Simulation summary

- UFe3B2 (P6/mmm), +1.5% biaxial strain in the (0001) plane: PBEsol+SOC calculated band gap 0.00 eV